Compound; System; Functional; Remark; Spin-up minus spin-down s-electron count in the atomic PAW sphere [electrons]; p-electron spin moment of the atom within its PAW sphere [electrons]; d spin density integrated over the atom's PAW sphere [electrons]
reduced-density amorphous InGaZnO₄ (ρ = 5.53 g cm⁻³); "In atom (neighbours O at 2.10, 2.17 and 2.28 Å; nearest metal Zn at 3.33 Å; 2.19 Å from the defect) with the most spin in its sphere at an O vacancy holding one H (charge 0; as H on metal; the missing O was bonded to 2 In and 1 Zn; nearest metals Zn at 1.9 Å, In at 2.2 Å, In at 2.2 Å, In at 3.2 Å and Zn at 3.2 Å)"; r²SCAN; "a learned potential made the glass; it may ionize in a larger cell; this form is never the stable one in HSE06"; 0.264; 0.079; -0.006